* C vacancy near the interface of SiO2 on 4H-SiC(11-20), 5.3 Å inside the 4H-SiC as measured from interface 2, site with 4 bonds to Si: HSE06 hybrid DFT (remark: one site in one model; this method missed its lab check) vertical level above valence band of 4H-SiC (charge +1 to 0) 2.29 eV, relaxation energy after the vertical transition (charge +1 to 0) 0.70 eV, vertical level above valence band of 4H-SiC (charge 0 to +1) 0.86 eV, relaxation energy after the vertical transition (charge 0 to +1) 0.74 eV, mass-weighted displacement ΔQ between the charge states (+1/0) 2.4 amu^½ Å